Simulation summary

Calculations on Ba3CaBi2O9 (space group P-3m1) with r²SCAN+SOC (remark: The undoped crystal's own electrons and holes change the coefficient by 10 μV/K or more up to 10¹⁹ per cm³ at 600 K and up to 10²⁰ at 900 K, and the second set's often at heavier doping and lower temperature too. Those values, of which some even have their sign reversed, hang on the gap, and on giving electrons and holes the same relaxation time. r2SCAN usually makes a gap too narrow. HSE06 gives these bands a gap of 1.38 eV) yield a undoped Seebeck coefficient (a, 300 K) of -697 μV/K, a undoped Seebeck coefficient (a, 600 K) of -340 μV/K, a undoped Seebeck coefficient (a, 900 K) of -231 μV/K, a undoped Seebeck coefficient (c, 300 K) of -671 μV/K, a undoped Seebeck coefficient (c, 600 K) of -327 μV/K and a undoped Seebeck coefficient (c, 900 K) of -218 μV/K.
With r²SCAN+SOC, we obtain for triclinic Ag3Cu3P2S8 (space group P1) a undoped Seebeck coefficient (best conducting, 900 K) of -484 μV/K, a undoped Seebeck coefficient (second, 900 K) of -553 μV/K and a undoped Seebeck coefficient (third, 900 K) of -488 μV/K.